Simulation summary

## Ag interstitial near the amorphous HfO$_{2}$/amorphous In$_{3}$GaZn$_{2}$O$_{8}$ interface, 0.5 Å into the amorphous In3GaZn2O8 from interface 2, bonded to 4 O at charge +3, bonded to 3 O + 1 Zn at charge +1
DFT-HSE06 results
remark: one site in one model; the glass itself may hold the carrier; includes a wider rearrangement of the stack; this method missed its lab check
transition level above valence band of amorphous HfO2 (+2/+1): 0.89 eV
transition level below conduction band of amorphous HfO2 (+2/+1): 4.67 eV

## O-deficient site (V_O) with added H close to the a-HfO$_{2}$/a-SiO$_{2}$ interface, 0.3 Å from interface 1 on the amorphous HfO$_{2}$ side
HISS results
remark: one site in one model; its depth differs with its charge; the same calculation in HSE06 missed its lab check
transition level above valence band of amorphous HfO2 (+1/-1): 4.57 eV